{"compound": "GePt5", "space_group": "C2/m, No. 12", "method": "DFT (r2SCAN)", "minimum principal-axis bare plasma energy ħω_p,min [eV]": 2.92}
{"compound": "PbSe (111) (Fm-3m)/Ag2ZnSiS4 (010) (Pc) stack", "method": "r2SCAN+rVV10 with HSE06 band edges", "remark": "this method missed its lab check", "Ec(PbSe) - Ec(Ag2ZnSiS4) [eV]": -0.55}
{"compound": "Co4Ir2Rh3", "space_group": "C2/m, No. 12", "method": "DFT (r2SCAN)", "principal EFG component Vzz at the Ir site [×10²¹ V/m²]": 4.78, "iridium electric field gradient (EFG) asymmetry parameter": 0.19, "magnitude of e²qQ/h at the Ir site [MHz]": 94.4, "Ir NQR frequency ν_NQR (highest line) [MHz]": 47.5}
{"compound": "IrLa8Pt2Rh", "space_group": "P2/m, No. 10", "method": "DFT (r2SCAN)", "principal EFG component Vzz at the Pt site [×10²¹ V/m²]": -35.6, "platinum electric field gradient (EFG) asymmetry parameter": 0.62}
{"compound": "Ag2Au2Zn7", "space_group": "C2/m", "system": "197Au Mössbauer spectrum", "method": "DFT (r2SCAN)", "Au quadrupole splitting [mm/s]": 0.89, "principal EFG component Vzz at the Au site [×10²¹ V/m²]": 8.33, "gold electric field gradient (EFG) asymmetry parameter": 0.13}
{"compound": "CrPd6Te2", "space_group": "I4mm, No. 107", "method": "r2SCAN + spin-orbit coupling", "local orbital moment on Cr for spin quantisation along the c axis [Bohr magnetons]": 0.035, "orbital moment μL of Cr with magnetisation parallel to [1 −1 0] [Bohr magnetons]": 0.017}
{"compound": "AlO4SiTl", "space_group": "Pnma, No. 62", "system": "Ti atom occupying an Al lattice site", "method": "DD-RSH-CAM", "remark": "further charges may be stable", "(0/+) defect level below the bottom of the conduction band [eV]": 1.45}
{"compound": "beta-BrHfN", "method": "r2SCAN + spin-orbit coupling", "intrinsic electrical conductivity in the a direction divided by the relaxation time at 900 K [×10¹⁸ per Ω m s]": 2.5e-05, "relaxation-time-normalized electrical conductivity of the undoped crystal parallel to the c axis at 900 K [×10¹⁸ per Ω m s]": 1.1e-05}